DFT results

According to r2SCAN, the (010) surface of Ni2AuAgSn4 [C2/m] (4.1 Å film) has a work function of 4.55 eV.
At the r2SCAN level, InAl$_2$PSb$_2$ [Imm2] shows an electron effective mass of 0.21 m0.